DFT results

According to PBEsol on HSE06 geometries, a H interstitial defect next to a Ti-on-Hf substitution in ferroelectric orthorhombic hafnia (charge -2, spin 1/2, about C1 symmetry, nucleus: Ti with 7 O at 2.08 to 2.47 Å, part of the defect and with the most spin) (remark: transition-metal guests' couplings missed their lab check; the electron may be partly the host's own; the orbital term is left out, and may be large) has a dipolar hyperfine constant T for ⁴⁷Ti (A∥ = a$_{iso}$ + 2T) of 15.0 MHz.